1. MnBi2S4 (space group P-1), Fe substituting for Mn (site 2 of 2), 1 in 4: r²SCAN (remark: not the ground state) substitution energy E_sub 1.5 eV
2. Rh2O3(II)-type Al2O3, In_{Al} center, 1 in every 16 substituted: rev-vdW-DF2 (remark: doubtful: it includes the strain energy of another functional's geometry) substitution energy E_sub 4.6 eV
3. Ba2ZnO2Cl2 (space group No. 12), Cd_{Zn} center, 1 in every 6 substituted: PBEsol substitution energy E_sub 0.7 eV
4. WC-type ZrTe, Cl_{Te} center, 1 in every 18 substituted: PBEsol substitution energy E_sub 0.7 eV
5. Sr2La2O5 (space group Cmce), Hf substituting for La, 1 in 8: r2SCAN+D3(BJ)-ATM substitution energy E_sub 1.7 eV
6. A15 V3Pd (space group No. 223), Sn_{V} center, 1 in every 24 substituted: r2SCAN+SOC substitution energy E_sub 0.1 eV
7. Cu2B2S3Se (space group C2), As substituting for S (site 2 of 2), 1 in 12: PBEsol substitution energy E_sub 1.7 eV
8. Cu7Sn (space group Fm-3m), Bi substituting for Sn, 1 in 4: r²SCAN (remark: doubtful) substitution energy E_sub 1.4 eV
9. C15 NbCr2, Si_{Cr} center, 1 in every 16 substituted: OFR2 (remark: doubtful: it includes the strain energy of another functional's geometry) substitution energy E_sub -1.8 eV
10. MgY2HfO6 (space group No. 14), P_{O} center (site 3 of 3), 1 in every 24 substituted: SevenNet-0+D3(BJ) (machine-learned potential) substitution energy E_sub 7.2 eV
11. Ca2Ru2O7 (space group No. 74), Ir_{Ru} center (site 1 of 2), 1 in every 8 substituted: BEEF-vdW (remark: doubtful: it includes the strain energy of another functional's geometry) substitution energy E_sub 0.9 eV
12. LaFBrI (space group No. 160), S_{I} center, 1 in every 7 substituted: r2SCAN+D3(BJ) substitution energy E_sub 2.3 eV
13. Cd2Hg2STe3 (space group No. 25), Se_{Te} center (site 1 of 3), 1 in every 12 substituted: PET-OMat-S (machine-learned potential) substitution energy E_sub -0.2 eV
14. CoCu3Al6 (space group No. 156), Zn_{Al} center (site 6 of 6), 1 in every 18 substituted: SevenNet-0 (machine-learned potential) substitution energy E_sub 0.0 eV
15. CaSb2 (space group Fddd), Ga substituting for Sb (next to 4 Ca and 8 Sb), 1 in 16: HSE06 substitution energy E_sub 0.4 eV
16. SrMg5Y4 (space group No. 123), La_{Y} center (next to 8 Mg and 6 Y), 1 in every 16 substituted: PET-MAD-S 1.6 (machine-learned potential) substitution energy E_sub 0.0 eV